- monoclinic CuGa<sub>2</sub>RhS<sub>5</sub> in P2<sub>1</sub>/m: DFT-r2SCAN density 4.48 g/cm³, energy above competing phases 3 meV/atom, cohesive energy 4.02 eV/atom
- BaMgSn2Se6 in P21/c: DFT-r2SCAN calculated band gap 0.72 eV
- monoclinic Zn<sub>3</sub>InSi in Pm: DFT-r2SCAN energy of formation 0.04 eV/atom
- Be4BC2N in R-3m: DFT-r2SCAN net moment 0.00 μB/atom
- tetragonal magnesium selenide in P4<sub>2</sub>22: a fit to the RPA's screening (on r²SCAN's bands) inverse range of the screening 1.11 Å⁻¹
- orthorhombic YMo<sub>4</sub>N<sub>5</sub> in Pmma: DFT-r2SCAN volume 12.1 Å³/atom
- Be2B6O11 in P1: DFT-r2SCAN shear modulus 171 GPa, Young's modulus 421 GPa
- La4Co4Tl in Cmc21, double counting: fixed, bands: r2scan, kelvin: 600: r²SCAN+DMFT at 600 K with a fixed double counting, paramagnetic paramagnet's gap by DMFT 0.0 eV, paramagnet's largest lasting local moment along one axis by DMFT 0.70 μB, largest instantaneous local moment along one axis by DMFT 1.53 μB